First-principles data

With BEEF-vdW on rev-vdW-DF2 geometries, we obtain for an ordered monolayer of the carboxylic acid C13H23F3O2 (R-COOH → RCOO* + ½ H2, R = 12,12,12-trifluorododecyl) on pristine W(110) (4.72 molecules per nm², 1 per cell) (remark: this kind of calculation missed its lab check; such changes were mostly too negative; a carboxylate has bent over, and binds through its carbon too) a work function difference (coated minus uncoated) of 0.39 eV. Calculations on the ion-pair process e⁻ + ZrCl<sub>4</sub>(CO) → [ZrCl<sub>4</sub>]⁻ + [CO]⁺ + e⁻ (gas phase) with CCSD(T)//ωB97X-D3(BJ) (remark: not checked against measurements) yield a thermodynamic threshold energy at 0 K of 12.65 eV.